Calculated properties

| Formula | Space group | Case | Functional | Remark | Result |
|---|---|---|---|---|---|
| stannite Ag₂CdSnSe₄ | - | bismuth substitutional on selenium, 1/20 substitution | AM05 | doubtful: the moment doesn't fit the electron count, so bands are partly filled on this k-mesh | calculated HOMO-LUMO gap 0.000 eV |
| Pb3 S4 Se2 Sn3 | P1̄, #2 | aluminum substitutional on tin (next to 3 S and 3 Se), 1/9 substitution | DFT (LDA) | - | calculated HOMO-LUMO gap 0.000 eV |
| Ge1 Si11 | Fmm2, #42 | neutral silicon vacancy (site 7 of 8), simulation box of 36 atoms | DFT (r2SCAN) | doubtful: the moment doesn't fit the electron count, so bands are partly filled on this k-mesh | calculated HOMO-LUMO gap 0.000 eV |
| Mg4Zn3O7 | I4/mmm | Ag substituting for Zn (site 2 of 2), 6.67% Ag | HISS | - | calculated HOMO-LUMO gap 2.474 eV; net μ_spin per cell 1 Bohr magnetons; largest single-site spin moment (m_max) 0.569 Bohr magnetons |
| Pd1 Se2 | Pa3̄, #205 | lead substitutional on palladium, Pb doping level: 12.5% | GAM | - | calculated HOMO-LUMO gap 0.000 eV |
| Al4 As3 In4 Sb5 | Fmm2, #42 | neutral aluminum vacancy (next to 2 As and 2 Sb), simulation box of 32 atoms | vdW-DF3-opt2 | - | calculated HOMO-LUMO gap 0.000 eV |
| Ba2 Mg1 O6 U1 | Fm3̄m, #225 | fluorine substitutional on oxygen, 1/18 substitution | hybrid DFT (HSE06) | - | calculated HOMO-LUMO gap 1.570 eV; net μ_spin per cell 1 Bohr magnetons; largest single-site spin moment (m_max) 1.070 Bohr magnetons |
| O8 Sr3 Ta2 | R3̄m, #166 | neutral strontium vacancy (4-fold site), simulation box of 52 atoms | DFT (PBEsol) | doubtful: the cell's symmetry or starting geometry may have kept it from a lower structure | calculated HOMO-LUMO gap 0.000 eV |
| Ba5CrN5 | C2/m | Si substituting for N (site 1 of 3), 1 in 20 | DFT (PBEsol) | - | calculated HOMO-LUMO gap 0.000 eV |
| In1 Pd2 Sb1 Ti2 | Fdd2, #43 | neutral interstitial palladium, simulation box of 24 atoms | optB86b-vdW | - | calculated HOMO-LUMO gap 0.137 eV |
| In1 Ni1 O3 | R3c, #161 | cobalt substitutional on nickel, 1/8 substitution | vdW-DF2 | - | calculated HOMO-LUMO gap 0.000 eV |
| Ba2 H1 O6 Os1 | Cm, #8 | neutral oxygen vacancy (site 5 of 5), simulation box of 30 atoms | HSEsol | not the ground state | calculated HOMO-LUMO gap 0.361 eV; net μ_spin per cell 5 Bohr magnetons; largest single-site spin moment (m_max) 0.947 Bohr magnetons |
| O3 W1 | P4̄2₁m, #113 | iron substitutional on tungsten, 1/8 substitution | DD-r²SCANH | - | calculated HOMO-LUMO gap 1.536 eV; net μ_spin per cell 4 Bohr magnetons; largest single-site spin moment (m_max) 1.792 Bohr magnetons |
| AgHg2GaTe4 | I-42m | Tl substituting for Hg, 1 in 8 | hybrid DFT (HSE06) | doubtful: a missing or small moment may come from starting with too little spin, or none | calculated HOMO-LUMO gap 0.000 eV |
| As4 Ga1 In3 | Pm, #6 | tin substitutional on arsenic (site 4 of 4), 1/16 substitution | DFT (LDA) | - | calculated HOMO-LUMO gap 0.000 eV |
| Ga3 In1 S4 | R3m, #160 | neutral antisite indium on the sulfur sublattice (site 2 of 4), simulation box of 32 atoms | HSE06+D3(BJ) | - | calculated HOMO-LUMO gap 0.000 eV |
| B-Ta2O5 | C2/c | Ir substituting for Ta, 12.5% Ir | HISS | - | calculated HOMO-LUMO gap 2.395 eV; net μ_spin per cell 2 Bohr magnetons; largest single-site spin moment (m_max) 1.042 Bohr magnetons |
| As8 Ga1 In7 | Cmm2, #35 | neutral antisite indium on the arsenic sublattice (site 1 of 4), simulation box of 32 atoms | hybrid DFT (HSE06) | - | calculated HOMO-LUMO gap 0.000 eV |
| Sr2In4O7N | P1 | close pair | hybrid DFT (HSE06) | - | calculated HOMO-LUMO gap 1.611 eV; net μ_spin per cell 2 Bohr magnetons; largest single-site spin moment (m_max) 0.944 Bohr magnetons; pair interaction energy (negative = attractive) -0.040 eV |
| Al1 As4 In5 Sb2 | P1, #1 | neutral antisite aluminum on the arsenic sublattice (site 2 of 4), simulation box of 24 atoms | hybrid DFT (HSE06) | - | calculated HOMO-LUMO gap 0.000 eV |
| Ca2 Hg1 Sn1 | Fm3̄m, #225 | - | DFT (r2SCAN) | - | calculated HOMO-LUMO gap 0.131 eV |
| B6 Ba1 | Pm3̄m, #221 | neutral boron vacancy, simulation box of 28 atoms | HISS | doubtful: the moment doesn't fit the electron count, so bands are partly filled on this k-mesh | calculated HOMO-LUMO gap 0.000 eV; net μ_spin per cell 0.750 Bohr magnetons; largest single-site spin moment (m_max) 0.147 Bohr magnetons |
| HfSnO4 | I-4m2 | In substituting for Hf, 1 in 5 | DD-r²SCANH | - | calculated HOMO-LUMO gap 0.000 eV; net μ_spin per cell 1 Bohr magnetons; largest single-site spin moment (m_max) 0.314 Bohr magnetons |
| SrBi2S4 | Cmcm | As substituting for S (next to 4 Bi), 12.5% As | vdW-DF2 | - | calculated HOMO-LUMO gap 0.000 eV |